Computed values

ZrV2C2 [Immm, #71], on the lattice of ZrTa2C2 | r²SCAN+D3(BJ) | average DOS within approximately ±0.2 eV of the Fermi level 0.445 states/eV per atom
MgScIrCu [F-43m, #216] | DFT-LDA | average DOS within approximately ±0.2 eV of the Fermi level 0.538 states/eV per atom | average vF 5.115 10⁵ m/s
WC-type MoN [P-6m2], +3.6% shear strain between [11-20] and [0001] | hybrid DFT (HSE06) | average DOS within approximately ±0.2 eV of the Fermi level 0.450 states/eV per atom | average vF 7.390 10⁵ m/s | strain energy 6.261 meV atom⁻¹ | tangential stress 5.448 GPa
Hf3NbC2N2 [P-6m2, #187], on the lattice of Hf3ZrC2N2 | hybrid DFT (HSE06) | average DOS within approximately ±0.2 eV of the Fermi level 0.192 states/eV per atom
SrCu2Ga3 [P6/mmm, #191] | DFT (PBEsol) | average DOS within approximately ±0.2 eV of the Fermi level 0.282 states/eV per atom | modulus of rigidity (Hill average) 50.57 GPa | Young's modulus E in the Hill approximation 125.4 GPa | stiffness matrix element C11 131.6 GPa | stiffness matrix element C12 46.88 GPa | stiffness matrix element C13 49.27 GPa
NbMo4 [R-3m, #166], on the lattice of VMo4 | WC | average DOS within approximately ±0.2 eV of the Fermi level 0.498 states/eV per atom
Zr2CSb [P63/mmc] | DFT (r2SCAN) | average DOS within approximately ±0.2 eV of the Fermi level 0.491 states/eV per atom
La5C [R-3m, #166] | DFT-LDA | average DOS within approximately ±0.2 eV of the Fermi level 1.094 states/eV per atom
CaGa3 [Pm-3m] | DFT (r2SCAN) | average DOS within approximately ±0.2 eV of the Fermi level 0.379 states/eV per atom | average vF 10.31 10⁵ m/s | orientationally averaged unscreened plasma frequency 7.692 eV | direction-averaged ρλ 9.297 10⁻¹⁶ Ω m²
cadmium germanium diarsenide (CdGeAs2) [P-4m2, #115] | DFT (r2SCAN) | average DOS within approximately ±0.2 eV of the Fermi level 0.122 states/eV per atom | modulus of rigidity (Hill average) 26.14 GPa | Young's modulus E in the Hill approximation 68.56 GPa | stiffness matrix element C11 93.24 GPa | stiffness matrix element C12 35.83 GPa | stiffness matrix element C13 47.69 GPa; vs observed: CdGeAs2 (I-42d): shear modulus = 28 GPa, Young's modulus = 74 GPa
HfWCS [P-6m2, #187] | hybrid DFT (HSE06) | average DOS within approximately ±0.2 eV of the Fermi level 0.359 states/eV per atom
face-centered cubic palladium, +0.8% biaxial strain in the (110) plane | LAK | average DOS within approximately ±0.2 eV of the Fermi level 2.349 states/eV per atom | average vF 2.570 10⁵ m/s | orientationally averaged unscreened plasma frequency 6.491 eV | direction-averaged ρλ 5.264 10⁻¹⁶ Ω m² | strain energy 1.037 meV atom⁻¹ | ⟨σ∥⟩ (tension positive) 1.258 GPa; vs observed: unstrained Pd (Fm-3m): plasma energy = 5.5 eV